Calculated properties

Crystal & Case & Theory & Remark & Result \\
\hline
α-cristobalite SiO$_{2}$(101) with 4.9 Q³ silanols/nm² & surface O atom (bonded to Si, and to Si of the adsorbate; 0.3 Å below the adsorbate-free surface's top heavy atom) beside the adsorbed product of the step O-H* + SiMe(OMe)3 → O-SiMe(OMe)2* + MeOH, coverage 0.61 per nm² & PBEsol ΔSCF on r2SCAN+rVV10 geometries & its lab check passed, but had no case like this; the product may have lower forms & O 1s core ionization energy (relative to the vacuum level of the surface with no adsorbate, calibrated using one experimental peak) 538.09 eV; O 1s BE shift from the substrate signal 0.14 eV \\
interstitial H in amorphous InGaZnO$_{4}$ (cooling rate of 3 × 10¹² K/s) & 168-atom sample no. 2 & DD-PBE0 + transition-state theory with r2SCAN prefactors & a learned potential made the glass; the activation energy is too high, to judge by measurements & log₁₀(D / cm² s⁻¹) in charge state +1 at 100 °C -18.3; log₁₀(D / cm² s⁻¹) in charge state +1 at 200 °C -14.7; log₁₀(D / cm² s⁻¹) in charge state +1 at 300 °C -12.3 \\